Computed values

According to HISS, a substitutional fluorine impurity at the oxygen site in sinoite (Si₂N₂O) (M_tot = 1 μ_B at q = 0, M_tot = 0 μ_B at q = -1, metastable state at q = -1) (remark: one charge is never the lowest (negative U); such values missed their lab check) has an emission linewidth at 0 K for hole capture by the -1 charge state of 0.67 eV.